compound	space group	method	result
LaIr₂Zn₂	P4/mmm	r2SCAN	absorption of a small sphere in water (400 to 700 nm) 16 μm²/μm³; absorption of a small sphere in water (700 to 1350 nm) 3.8 μm²/μm³
LiNb₈O₁₀	I4₁/amd	r2SCAN	reflectance (450 nm) 37 %; reflectance (550 nm) 33 %; reflectance (633 nm) 29 %; reflectance (650 nm) 28 %
Li₃Ni₄O₈	C2/m	r²SCAN+U	mean Bader charge (Li) 0.91 e; mean Bader charge (Ni) 1.47 e; mean Bader charge (O) -1.07 e
TlAg₂OsCl₈	P1̄	r²SCAN+rVV10	largest spin moment within a sphere 1.36 μB
BaPd₂Sn₂	P2₁/m	r2SCAN	mean Bader charge (Ba) 1.28 e; mean Bader charge (Pd) -0.82 e; mean Bader charge (Sn) 0.17 e
Tb₅S₇	C2/m	r2SCAN	nearest neighbours (Tb–S) 2.69 Å
SrNi₄GeP₂	P4/mmm	r2SCAN	electrons per atom (filled shells, Ni 3d) 8.9; band centre from the Fermi level (filled shells, Ni 3d) -2.36 eV; electrons per atom (filled shells, Ge 4s) 1.5; band centre from the Fermi level (filled shells, Ge 4s) -9.77 eV; electrons per atom (filled shells, Ge 4p) 3.1; band centre from the Fermi level (filled shells, Ge 4p) -4.30 eV
Ag₃VS₄	P4̄3m	r²SCAN+SOC	valence split off energy 0.073 eV; valence spin splitting 0.00 meV; conduction spin splitting 0.00 meV
LaIr₂GeAs	P4/nmm	HSE06	calculated band gap 0.0 eV
BaAg₂SiSeS₃	P1	r2SCAN	electron mass (at 3° from [101]) 0.21 m_e; electron mass (at 4° from [011]) 0.28 m_e; electron mass (at 6° from [110]) 0.44 m_e
MnInBrCl₂	P2₁/m	r²SCAN+U+rVV10	electron density of states mass 0.64 m_e; effective density of conduction states at 300 K 1.3e+19 per cm³; distance to the next conduction band of its spin 0.37 eV; hole mass 4.6 m_e; hole density of states mass 9.6 m_e; effective density of valence states at 300 K 7.5e+20 per cm³
Pd8AlGe2	Immm	r2SCAN	plasma frequency 4.64 eV; rms Fermi velocity 6.50 ×10⁵ m/s; resistivity times mean free path 15.9 ×10⁻¹⁶ Ω m²; lowest plasma frequency 4.25 eV; highest plasma frequency 5.20 eV; resistivity times mean free path along best axis 13.1 ×10⁻¹⁶ Ω m²
CaBe2Ge2-type CeNi₂As₂	-	r2SCAN	states at the Fermi level 0.63 per eV per atom
KTa(PO₄)₂	P3̄	r2SCAN	hole mass (in the ab plane) 7.6 m_e; hole mass (along c) 3.6 m_e
Lu₂WO₆	P2₁2₁2₁	r²SCAN shifted to the HSE06 gap	refractive index at long wavelengths 2.11; electronic permittivity 4.46; refractive index at 589 nm 2.16; birefringence at long wavelengths 0.035; birefringence at 589 nm 0.039; Abbe number 31
RhSi4P4	P1	r2SCAN	elastic constant (C24) 11.4 GPa; elastic constant (C25) 19.4 GPa; elastic constant (C26) 14.9 GPa; elastic constant (C34) 1.1 GPa; elastic constant (C35) 1.0 GPa; elastic constant (C36) -5.7 GPa